First-principles data

diamond cubic silicon [Fd-3m], Se at a substitutional site next to the vacancy, charge -1, spin 1/2, about Cs symmetry, nucleus: Si with 4 Si at 2.36 to 2.38 Å, 6.22 Å from the atom with the most spin, mean of 2 alike / DD-PBE0 on HSE06 geometries (remark: sensitive to the k-mesh; rough, as it's sensitive to the k-mesh; the isotropic part lacks core polarization) / Fermi-contact hyperfine coupling a for silicon-29 -13.8 MHz / anisotropic part b of the silicon-29 hyperfine interaction (where A∥ = a + 2b) -1.85 MHz